When a H–H defect pair (H_i–H_i) in zinc-blende ZnS (0 charge state, point group D2d) is calculated with PBEsol at r2SCAN's lattice, the H-H bond distance at the defect in a 64-site cell with one k-point is 0.771 Å.

We ran PBEsol at r2SCAN's lattice on interstitial H next to interstitial H in CaF2 [Fm-3m] (charge 0, D3d symmetry) and found that its H-H bond distance at the defect site is 0.753 Å.